| Crystal | Theory | Remark | Result |
|---|---|---|---|
| gas-phase ligand-exchange reaction Ga(CH3)3 + SiF4 → Ga(CH3)2F + SiF3CH3 | PBE0-D3(BJ)//ωB97X-D3(BJ) | not checked against measurements | activation enthalpy at 298 K relative to the separated reactants on the singlet surface 66.6 kJ mol⁻¹ |
| reaction of SiH2I2 with (CH3)2NNH2 to form SiH2INHN(CH3)2 and HI in the gas phase | r2SCAN-D4//ωB97X-D3(BJ) | the same calculation in ωB97M-V missed its lab check on activation energies; the saddle lies below the separated products | activation enthalpy at 298 K relative to the separated reactants on the singlet surface -5.0 kJ mol⁻¹ |
| bimolecular oxidative-addition reaction between CoH(PF3)3(g) and CH3CH2I(g) producing CoH(C2H5)I(PF3)3(g) | ωB97M-V//ωB97X-D3(BJ) | this method missed its lab check on activation energies; backside and radical paths weren't searched | activation enthalpy at 298 K relative to the separated reactants on the singlet surface 45.1 kJ mol⁻¹ |
| bimolecular oxidative-addition reaction between Pt(PF3)3(g) and CH3CH2I(g) producing Pt(C2H5)I(PF3)3(g) | PBE0-D3(BJ)//ωB97X-D3(BJ) | the same calculation in ωB97M-V missed its lab check on activation energies; backside and radical paths weren't searched | activation enthalpy at 298 K relative to the separated reactants on the singlet surface 94.4 kJ mol⁻¹ |
| reaction of WF6 with CH3CH2OH to form W(CH3CH2O)F5 and HF in the gas phase | r2SCAN-D4//ωB97X-D3(BJ) | the same calculation in ωB97M-V missed its lab check on activation energies | activation enthalpy at 298 K relative to the separated reactants on the singlet surface 38.9 kJ mol⁻¹ |
| gas-phase ligand transfer Sn(N(CH3)2)4 + SiH2Cl2 -> Sn(N(CH3)2)3Cl + SiH2ClN(CH3)2 | PW6B95-D3(BJ)//ωB97X-D3(BJ) | not checked against measurements; part of the path wasn't followed, so the barrier may be higher; a lower saddle may exist | activation enthalpy at 298 K relative to the separated reactants on the singlet surface -12.3 kJ mol⁻¹ |
| gas-phase reaction Ni(CH2CHCH2)Cp + SiCl(CH3)3 → NiCpCl + Si(CH2CHCH2)(CH3)3 | ωB97M-V//ωB97X-D3(BJ) | not checked against measurements | activation enthalpy at 298 K relative to the separated reactants on the triplet surface 142.4 kJ mol⁻¹ |
| reaction of SiClI2CH3 with HI to form SiClI3 and CH4 in the gas phase | CCSD(T)//ωB97X-D3(BJ) | the same calculation in ωB97M-V missed its lab check on activation energies; its basis overbinds saddles with such heavy atoms, so the barrier is probably too low | activation enthalpy at 298 K relative to the separated reactants on the singlet surface 215.8 kJ mol⁻¹ |
| gas-phase ligand-exchange reaction Si(CH3)2(OCH3)2 + Al(CH3)3 → Si(CH3)3(OCH3) + Al(CH3O)(CH3)2 | PBE0-D3(BJ)//ωB97X-D3(BJ) | not checked against measurements | activation enthalpy at 298 K relative to the separated reactants on the singlet surface 32.6 kJ mol⁻¹ |
| formation of Ti(CH3CH(CH3)O)3(SiH3) and CH3CH(CH3)OH from Ti(CH3CH(CH3)O)4 and SiH4 in the gas phase | PBE0-D3(BJ)//ωB97X-D3(BJ) | not checked against measurements | activation enthalpy at 298 K relative to the separated reactants on the singlet surface 139.7 kJ mol⁻¹ |
| gas-phase ligand exchange WH2Cp2 + Al(C2H5)3 → WH(C2H5)Cp2 + AlH(C2H5)2 | PW6B95-D3(BJ)//ωB97X-D3(BJ) | not checked against measurements | activation enthalpy at 298 K relative to the separated reactants on the singlet surface 127.1 kJ mol⁻¹ |
| the gas-phase abstraction Ga(CH3)3 + CF3 → Ga(CH2)(CH3)2 + CHF3 | r2SCAN-D4//ωB97X-D3(BJ) | the same calculation in ωB97M-V missed its lab check on activation energies | enthalpic barrier at 298 K from infinitely separated reactants along the doublet reaction path 14.9 kJ mol⁻¹ |
| Ga(C2H5)3 + NH2 → Ga(CH3CH)(C2H5)2 + NH3 (abstraction, gas phase) | ωB97M-V//ωB97X-D3(BJ) | this method missed its lab check on activation energies | enthalpic barrier at 298 K from infinitely separated reactants along the doublet reaction path -13.7 kJ mol⁻¹ |
| reaction of SiH2ClOCH3 with CH3OH to form SiH2(OCH3)2 and HCl in the gas phase | PW6B95-D3(BJ)//ωB97X-D3(BJ) | the same calculation in ωB97M-V missed its lab check on activation energies; part of the path wasn't followed, so the barrier may be higher | activation enthalpy at 298 K relative to the separated reactants on the singlet surface 44.2 kJ mol⁻¹ |
| Co(CH2CHCH2)(CO)3 + (CH3)3CNH2 → Co((CH3)3CNH)(CO)3 + CH3CHCH2 (protonolysis, gas phase) | ωB97M-V//ωB97X-D3(BJ) | this method missed its lab check on activation energies | activation enthalpy at 298 K relative to the separated reactants on the triplet surface 130.8 kJ mol⁻¹ |
| reaction of TaCl4F with HF to form TaCl3F2 and HCl in the gas phase | ωB97M-V//ωB97X-D3(BJ) | this method missed its lab check on activation energies | activation enthalpy at 298 K relative to the separated reactants on the singlet surface -10.5 kJ mol⁻¹ |